Calculated properties

Q: What does DFT (PBEsol) give for Ge3N8Si3 (space group Cc) (biaxial ε∥ = +2%, (001) plane)?
A: The volume per atom is 11.8 Å^3/atom.

Task: estimate the Stillinger-Weber (force field) result for Cd3Se5Zn2 (space group R3m) (biaxial ε∥ = +0.5%, (11-20) plane).
Answer: volume per atom 25.7 Å^3/atom